DFT results

When Cs2TlPbBr6 (P21/c) is calculated with r²SCAN+rVV10, the Vzz at the Cs nucleus is 2.80 ×10²¹ V/m², the cesium electric field gradient (EFG) asymmetry parameter is 0.19, the absolute value of the nuclear quadrupole coupling constant of cesium is 0.232 MHz, the highest Cs NQR frequency is 0.050 MHz, the Vzz at the Tl nucleus is 1.59 ×10²¹ V/m² and the thallium electric field gradient (EFG) asymmetry parameter is 0.48.